According to DFT (PBEsol), a neutral Ag vacancy defect (v_Ag) in NaAgF2 (space group P63/mmc) (32-site supercell, all Δμ = 0 relative to the elemental phases) has an E_f of 0.67 eV.
According to r²SCAN+SOC, the (110) surface of LaScGa2 (space group Fm-3m) (12.5 Å film) has a near-Fermi-level density of states (DOS, window half-width ≈ 0.2 eV) of 0.662 states/eV per atom.
At the PET-OMat-S (machine-learned potential) level, the (11-20) surface of WCr3Al2C2 (space group P3m1) (5.7 Å film) shows a specific surface energy of 2.54 J m-2.
At the DFT (PBEsol) level, Mg4Ru2IrAu (space group C2/m) shows an average volume per atom of 15.2 Å3/atom.
According to DFT (PBEsol), a Cd2CuP2O8(001) slab (space group P-1) (film 13.0 angstroms in thickness) has a specific surface energy of 0.36 J m-2.
According to HISS, Mn2AlSi (space group I4/mmm) has a calculated VBM–CBM gap of 0.00 eV.
At the DFT (PBEsol) level, TiMnFePt (space group F-43m) shows a K_0 of 199 GPa.
At the TM level, the (100) surface of ScMnPt2 (space group I4/mmm) (8.2 Å film) shows a magnetic moment per atom of 1.11 μB per atom.
At the PET-MAD-S 1.6 (machine-learned potential) level, Sr8Mg (space group I4/mmm) shows a Hill shear modulus of 5.43 GPa, an isotropic Young's modulus in the Voigt–Reuss–Hill (VRH) scheme of 14.26 GPa, an elastic constant C11 of 14.03 GPa, an elastic constant C12 of 11.44 GPa, an elastic constant C13 of 12.25 GPa and an elastic constant C33 of 15.39 GPa.
According to r²SCAN+SOC, a Nb2Mo3(110) slab (space group P4/mmm) (film 6.7 angstroms in thickness) (remark: doubtful: it includes the strain energy of another functional's geometry) has a specific surface energy of 2.92 J m-2.
At the r2SCAN meta-GGA level, a substitutional Sb impurity at the Si site (Sb_Si) (4-fold site) in PuPt2Si2 (space group Cmme) (site fraction 1/12) (remark: not the ground state) shows a near-Fermi-level density of states (DOS, window half-width ≈ 0.4 eV) of 0.789 states/eV per atom, a spin polarization near the Fermi level of 46.97 % and a net μ_spin per cell of 31.96 μ_B.
According to r2SCAN meta-GGA, the (11-20) surface of YHfPt4Ga2 (space group P-6m2) (4.3 Å film) has a WF of 4.24 eV.